Simulation summary

r²SCAN+rVV10 predicts that a bismuth tantalate(0 1 0) slab in P-1, no. 2 has an E_vac − E_VBM of 5.79 eV.

DFT (r2SCAN) gives a Ca5B3N6(1 0 0) slab in Im-3m, no. 229 a work function φ of 3.15 eV.

DFT (r2SCAN) gives the (001) surface of PrIrSn2 in Immm a work function φ of 2.94 eV.

DFT (r2SCAN) predicts that MgPtO3 in R-3, no. 148 has a calculated E_g (direct) of 2.62 eV.

DFT (r2SCAN) predicts that a Hf3SnC2(10-11) slab in P63/mmc, no. 194 has a surface formation energy of 2.07 J/m².

DFT (r2SCAN) predicts that NiSbO4 in I41md, no. 109 has a magnetization M of 0.17 μB per atom.

DFT (r2SCAN) predicts that YCuSn2 in P4/nmm has an E_form of -0.48 eV per atom.

hybrid DFT (HSE06) gives BiOS in I4/mmm, no. 139 a calculated band gap of 1.11 eV.

an optimally tuned hybrid (PBE-based, with a spin-orbit correction) gives Bi2Al4O9 in Pbam a calculated E_g^dir − E_g (optimally tuned hybrid) of 0.00 eV.

the study of a defect (r²SCAN+rVV10, against HSE06's band edges) predicts that the point defect H_i in K3InAs2 in Ibam, no. 72 has a ΔE_f of the defect at midgap under optimal growth conditions for its formation of 0.87 eV.

the Bethe-Salpeter equation (on r²SCAN's bands, from HSE06's gap) predicts that lanthanum tantalate in Cmc21, no. 36 (gap: HSE06) has an E_opt (lowest bright exciton, band gap from HSE06) of 4.62 eV.

DFT (r2SCAN) predicts that keutschite (AgCu2AsS4) has a V/N of 19.4 Å3/atom.

r²SCAN+rVV10 gives the point defect Co_i in Hg3BeSe4 in I-42m, no. 121 (remark: with one Hg atom pushed out of its site) a ΔV_rel(Co_i) of 11.7 Å3.

DFT (r2SCAN) predicts that CaPt2In3 in C2/m, no. 12 has a V/N of 22.4 Å3/atom.

r²SCAN+rVV10 predicts that the point defect V_Zn^0 in ordered Cd0.5Zn0.5S in P-4m2, no. 115 (Zn-rich) has an E_f of 4.60 eV.

r²SCAN+U+rVV10 gives FeTa2S6 in P1, no. 1 a calculated density of 5.60 g/cm^3.